DFT results

Q: What does rev-vdW-DF2 give for Al2Pb [I4/mmm] (remark: doubtful: it relaxed to a cell whose proportions differ from the given one's by over 8%)?
A: The lowest zone-centre optic mode frequency (negative when imaginary) is 24.72 1/cm.

Q: What does MACE-MPA-0 (machine-learned potential) give for W2Ti3Si3 [P63/mcm, No. 193]?
A: The lowest zone-centre optic mode frequency (negative when imaginary) is 83.39 1/cm.

Task: estimate the r2SCAN+rVV10 result for SnCaO2 [P4mm, No. 99].
Answer: lowest zone-centre optic mode frequency (negative when imaginary) 170.3 1/cm

Q: What does PET-OMat-S (machine-learned potential) give for InPtMn [P63/mmc, No. 194]?
A: The lowest zone-centre optic mode frequency (negative when imaginary) is 34.67 1/cm.

Q: What does PBEsol give for B2 AlRu [Pm-3m, No. 221] (+1.6% [001] uniaxial strain)?
A: The lowest zone-centre optic mode frequency (negative when imaginary) is 317.4 1/cm.

Q: What does SevenNet-0 (machine-learned potential) give for Sn2GeSi3N8 [Pm]?
A: The lowest zone-centre optic mode frequency (negative when imaginary) is 75.16 1/cm.

Q: What does GFN1-xTB (tight binding) give for rock-salt VC (biaxial ε∥ = -2%, (001) plane)?
A: The lowest zone-centre optic mode frequency (negative when imaginary) is 385.9 1/cm.

Q: What does PET-OMat-S (machine-learned potential) give for Ge7Si3 [R3m, No. 160]?
A: The lowest zone-centre optic mode frequency (negative when imaginary) is 49.05 1/cm.

Q: What does revPBE give for ZrSiO4 [Cmmm]?
A: The lowest zone-centre optic mode frequency (negative when imaginary) is 130.8 1/cm.

Task: estimate the PET-OMat-S (machine-learned potential) result for TiCo2Bi [Fm-3m] (on the lattice of TiCo2Sn).
Answer: lowest zone-centre optic mode frequency (negative when imaginary) 99.68 1/cm

Q: What does MACE-MPA-0 (machine-learned potential) give for IrCoSi2 [Pmc21]?
A: The lowest zone-centre optic mode frequency (negative when imaginary) is 92.66 1/cm.

Task: estimate the PET-OMat-S (machine-learned potential) result for CrMo3N4 [P2/m, No. 10].
Answer: lowest zone-centre optic mode frequency (negative when imaginary) -140.3 1/cm

Q: What does PET-OMAD-S (machine-learned potential) give for InSc2AlN4 [P3m1]?
A: The lowest zone-centre optic mode frequency (negative when imaginary) is 47.24 1/cm.

Task: estimate the MACE-MPA-0 (machine-learned potential) result for WTaCN [R3m, No. 160].
Answer: lowest zone-centre optic mode frequency (negative when imaginary) 45.58 1/cm

Task: estimate the LDA result for NbSrO3 [Pm-3m, No. 221] (remark: doubtful).
Answer: lowest zone-centre optic mode frequency (negative when imaginary) 95.35 1/cm

Q: What does PBE give for AlAgPtCo [P4mm, No. 99]?
A: The lowest zone-centre optic mode frequency (negative when imaginary) is 89.42 1/cm.

Task: estimate the SevenNet-0 (machine-learned potential) result for In4Al4NP7 [Cm].
Answer: lowest zone-centre optic mode frequency (negative when imaginary) 47.11 1/cm

Task: estimate the rigid-ion Morse (force field) result for ZnMg6O7 [C2/m, No. 12].
Answer: lowest zone-centre optic mode frequency (negative when imaginary) 142.6 1/cm

Task: estimate the MACE-MPA-0 (machine-learned potential) result for Ga4P3Sb [Amm2].
Answer: lowest zone-centre optic mode frequency (negative when imaginary) 57.23 1/cm

Q: What does PET-OMat-S+D3(BJ) (machine-learned potential) give for MgCdTe2 [P3m1]?
A: The lowest zone-centre optic mode frequency (negative when imaginary) is 28.24 1/cm.

Task: estimate the PBEsol result for BaSrFeH6 [F-43m].
Answer: lowest zone-centre optic mode frequency (negative when imaginary) 117.2 1/cm

Q: What does CHGNet 0.3.0+D3(BJ) (machine-learned potential) give for rhombohedral TiBaO3 [R3m, No. 160] (biaxial ε∥ = +0.8%, (10-10) plane)?
A: The lowest zone-centre optic mode frequency (negative when imaginary) is 136.8 1/cm.

Q: What does PBE+D3(BJ) give for ZnBeSeTe [Pmm2, No. 25] (+3.6% (100) biaxial strain, out-of-plane dimension fixed)?
A: The lowest zone-centre optic mode frequency (negative when imaginary) is 44.96 1/cm.

Q: What does PBEsol give for Al4PAs2Sb [R3m, No. 160] (+1% [0001] uniaxial strain)?
A: The lowest zone-centre optic mode frequency (negative when imaginary) is 47.86 1/cm.

Task: estimate the SevenNet-0 (machine-learned potential) result for PtFe2CrTi4 [R3m, No. 160].
Answer: lowest zone-centre optic mode frequency (negative when imaginary) 65.48 1/cm

Task: estimate the LDA result for AgBGe [P63/mmc, No. 194].
Answer: lowest zone-centre optic mode frequency (negative when imaginary) -73.47 1/cm

Task: estimate the PBE result for CaS2 [I4/mmm].
Answer: lowest zone-centre optic mode frequency (negative when imaginary) 73.24 1/cm

Q: What does PBE give for full-Heusler NbFe2Al [Fm-3m]?
A: The lowest zone-centre optic mode frequency (negative when imaginary) is 227.9 1/cm.

Task: estimate the SevenNet-l3i5+D3(BJ) (machine-learned potential) result for Al2O3 [R3m, No. 160].
Answer: lowest zone-centre optic mode frequency (negative when imaginary) 220.4 1/cm

Task: estimate the PBEsol result for anatase HfO2 (+1% (001) biaxial strain, out-of-plane dimension fixed).
Answer: lowest zone-centre optic mode frequency (negative when imaginary) 113.9 1/cm

Task: estimate the SevenNet-0 (machine-learned potential) result for Sn3VS7Te [R3m, No. 160].
Answer: lowest zone-centre optic mode frequency (negative when imaginary) 42.06 1/cm

Task: estimate the PBEsol result for In3P2Sb [I-4m2, No. 119].
Answer: lowest zone-centre optic mode frequency (negative when imaginary) 38.88 1/cm